BeCd2HgTe4 (Cm) by HSE06 -> mean distance d$_{avg}$ of the 4 nearest atoms from the Be site 2.521 Å
Pb$_2$Cd$_2$BeSe$_5$ (Cm, #8) by HSE06 -> mean distance d$_{avg}$ of the 4 nearest atoms from the Be site 2.290 Å
Zn2HgBeS3Se (Cm) by HSE06 -> mean distance d$_{avg}$ of the 4 nearest atoms from the Be site 2.224 Å